CaPb₂S₃ in No. 164 by LDA -> volume per atom 24.0 A^3/atom
Ga4Al2PSb5 in P3m1, +0.75% uniaxial strain along [1-100] by SevenNet-0 (machine-learned potential) -> volume per atom 28.4 A^3/atom